Simulation summary

HSE run on Mg2La3In4 intermetallic (C2/m, no. 12), (110)-oriented surface, 9.0 Å film finished: calculated band gap = 0.0 eV
HSE run on LiAgHgSnS3Te (P1, no. 1) finished: calculated band gap = 1.3 eV
GGA-PBEsol run on Cu2SnP2 (P-3m1), (10-11) surface, 11.8 Å film finished: calculated band gap = 0.0 eV
HISS run on AlB2-type yttrium disilicide (10-11), 7.8 Å film finished: calculated band gap = 0.0 eV; vs measured: bulk YSi2 (phase not stated): band gap = 0 eV (metallic, no gap)
HSE run on Sc4GeO8 (100) (C2/m, no. 12), 5.0 Å film finished: calculated band gap = 4.2 eV
HSE12s run on magnesium nickel silicide (MgNiSi) (Pnma, no. 62) finished: calculated band gap = 0.0 eV
HSE run on VNi5P (P4/mmm) finished: calculated band gap = 0.0 eV
vdW-DF3-opt2 run on vanadium nickel germanide (VNiGe) (P2_1/m, no. 11), (010)-oriented surface, 10.1 Å film finished: calculated band gap = 0.0 eV
sX-LDA run on magnesium lead selenide (MgPbSe2) (R3m, no. 160), (11-20)-oriented surface, 6.0 Å film finished: calculated band gap = 2.0 eV
r²SCAN+D3(BJ) run on BeZnS2 (Pna21) finished: calculated band gap = 4.0 eV
HISS run on TaWMo2Ru2Pt2 (Cmmm, no. 65) finished: calculated band gap = 0.0 eV
HSE run on BaSr2Mn2Si4O14 (C2, no. 5) finished: calculated band gap = 3.5 eV
HSE run on Sc2ZrAl6 (P6/mmm), (10-10) surface, 6.6 Å film finished: calculated band gap = 0.0 eV
CAM-B3LYP run on Sr2CaV2O8 (Cm) finished: calculated band gap = 8.5 eV
HSE run on InGa3PBi3 (Amm2) finished: calculated band gap = 0.0 eV
HSE03 run on strontium titanium ruthenium oxide (Sr2TiRuO6) (Fm-3m, no. 225) finished: calculated band gap = 0.0 eV
GGA-PBEsol run on Mg2Au3Bi intermetallic (P4/mmm, no. 123), (110)-oriented surface, 9.4 Å film finished: calculated band gap = 0.0 eV
r²SCAN run on MnPt5Ni6 (Cmmm), (010) surface, 11.2 Å film finished: calculated band gap = 0.0 eV
HISS run on orthorhombic lanthanum yttrium oxide (100), 12.1 Å film finished: calculated band gap = 5.0 eV
HSE run on Ag2Pd4Al intermetallic (P1, no. 1) finished: calculated band gap = 0.0 eV
evGW0@r²SCAN run on Cs2Ba2AsSb (P4mm, no. 99) finished: calculated band gap = 1.7 eV
HSE03+SOC run on NbNi2Te2Se (P21/m), sheet, 2 layers finished: calculated band gap = 0.0 eV
HSE run on In2Ga2P3As (11-20) (P3m1, no. 156), 8.0 Å film finished: calculated band gap = 2.2 eV
GGA-PBEsol run on CdAt2 (Fdd2, no. 43) finished: calculated band gap = 1.3 eV